Pd3S (space group Cmcm), P substituting for S, 12.5% P by r2SCAN → cell length a 7.348 Å, b 5.361 Å, c-axis length 6.397 Å, mean dopant–neighbour distance over the 6 closest atoms 2.312 Å, volumetric strain based on volume per atom -0.200 %
CdSiP₂ chalcopyrite, substitutional iron on the silicon site (FeSi), 1 in every 8 substituted by HSE06 → cell length a 5.676 Å, c-axis length 10.47 Å, mean dopant–neighbour distance over the 4 closest atoms 2.167 Å, volumetric strain based on volume per atom -0.735 %
Zr3W3C5 (space group Cm) by r2SCAN → cell length a 5.525 Å, b 9.554 Å, c-axis length 5.552 Å, conventional-cell β 109.6 °
h-W₂N₃, substitutional fluorine on the nitrogen site (FN) (3-fold site), 1 in every 24 substituted by r2SCAN+D3(BJ) → cell length a 2.885 Å, c-axis length 15.48 Å, mean dopant–neighbour distance over the 3 closest atoms 2.183 Å, volumetric strain based on volume per atom 0.413 %